First-principles data

orthorhombic SrAu5Sn2 (space group Immm); r²SCAN; width of hyperbolic range 0.00 eV; mean interband ε2 from 800 to 2500 nm 36
monoclinic Tl2LaAcS4 (space group P2/m); r2SCAN+rVV10; electron effective mass 1.50 electron masses
La12Ni6In (space group Im-3); r²SCAN; electrons per atom (filled shells, La 5d) 2.3; band centre from the Fermi level (filled shells, La 5d) -1.60 eV; electrons per atom (filled shells, La 4f) 0.2; band centre from the Fermi level (filled shells, La 4f) -1.45 eV; electrons per atom (filled shells, Ni 3d) 8.8; band centre from the Fermi level (filled shells, Ni 3d) -2.14 eV
Na2CdPuSe4 (space group P2/m); r2SCAN+rVV10; magnetic moment 0.00 μB per atom
Al2CO (space group P-4m2); r2SCAN with spin–orbit coupling; valence spin splitting 0.00 meV; conduction spin splitting 0.00 meV
rhombohedral LaCo2Si (space group R-3m); r²SCAN; formation energy -0.38 eV per atom
rhombohedral BaNi(CO3)2 (space group R-3); r2SCAN+U; hole mass (in the ab plane) 3.2 m_e; hole mass (along c) 8.7 m_e
orthorhombic Zr3Ta (space group Cmcm); r²SCAN; electrons per atom (filled shells, Zr 4d) 3.1; band centre from the Fermi level (filled shells, Zr 4d) -1.48 eV; electrons per atom (filled shells, Ta 5d) 4.0; band centre from the Fermi level (filled shells, Ta 5d) -1.40 eV
Sc2PtAl (space group P4/mmm); r²SCAN; resistivity times mean free path along worst axis 24.6 ×10⁻¹⁶ Ω m²
Ca2AlGeP (space group P21/m); r²SCAN; bulk over shear modulus 1.84; longitudinal sound speed 5.62 km/s; transverse sound speed 3.16 km/s; mean sound speed 3.51 km/s; Debye temperature 364 K; minimum lattice thermal conductivity 0.80 W/(m K)
monoclinic Na6AtBr5 (space group C2/m); r2SCAN+rVV10; electron effective mass 0.31 electron masses
VO(SO4)·6H2O (space group P-1); r2SCAN+U+rVV10; shear modulus 13.1 GPa; Young's modulus 34.1 GPa; Poisson ratio 0.30; density 2.08 g/cm³; hydrostatic bulk modulus 24.9 GPa; universal anisotropy index 1.2; vs lab value: VOSO4(H2O)6 (stanleyite): density = 1.95 g/cm³ (specific gravity)
FePdAu (space group I4mm); r²SCAN; mean Bader basin volume (Fe) 10.9 Å³; mean Bader basin volume (Pd) 16.1 Å³; mean Bader basin volume (Au) 18.1 Å³
orthorhombic Hg3In4Cl4 (space group Amm2); r2SCAN+rVV10 shifted to the HSE06 gap; refractive index at long wavelengths 3.15; electronic permittivity 9.91; refractive index at 589 nm 3.91; birefringence at long wavelengths 0.812; birefringence at 589 nm 1.492; onset of direct absorption at 1 per μm 1.26 eV
triclinic NaLi2MnBr6 (space group P1); r2SCAN+U+rVV10 shifted to the HSE06 gap; calculated onset above band gap 0.11 eV; onset of direct absorption at 10 per μm 1.57 eV; direct absorption at 589 nm 17 per μm; efficiency of an ideal solar cell 0.5 μm thick by direct absorption 29.3 %
Ca3Cu4Si4 (space group Immm); r²SCAN; interband ε2 (3 eV) 13; interband ε2 (5 eV) 6.8
monoclinic Ba2AgPuO6 (space group C2/m); r²SCAN; electron effective mass 9.10 electron masses
monoclinic RbSe2IO8 (space group C2/m); r²SCAN; r2SCAN gap without the coupling 2.62 eV
monoclinic Rb2AgInBr6 (space group P21/c); r2SCAN+rVV10; field gradient Vzz (Rb) 1.59 ×10²¹ V/m²; field gradient's asymmetry (Rb) 0.44; quadrupole coupling size (Rb) 5.14 MHz; highest NQR line (Rb) 2.65 MHz; field gradient Vzz (Ag) 1.13 ×10²¹ V/m²; field gradient's asymmetry (Ag) 0.91
rhombohedral Y5Sc3Se8 (space group R-3m); r²SCAN; formation energy -1.92 eV per atom
triclinic CsIn2ZrCl8 (space group P-1); r2SCAN+rVV10; field gradient Vzz (Cs) -3.83 ×10²¹ V/m²; field gradient's asymmetry (Cs) 0.89; quadrupole coupling size (Cs) 0.318 MHz; highest NQR line (Cs) 0.062 MHz; field gradient Vzz (In) -15.8 ×10²¹ V/m²; field gradient's asymmetry (In) 0.23
tetragonal ordered VW0.2Mo0.8 (space group P4/mmm); r²SCAN; states at the Fermi level 0.65 per eV per atom
tetragonal HfNb2Mo3 (space group P4/mmm); r²SCAN; states at the Fermi level per eV per atom of its element (Hf 5d) 0.77; states at the Fermi level per eV per atom of its element (Nb 4d) 0.58; states at the Fermi level per eV per atom of its element (Mo 4d) 1.06
rhombohedral CsRb2Np3S8 (space group R3m); HSE; calculated band gap 1.46 eV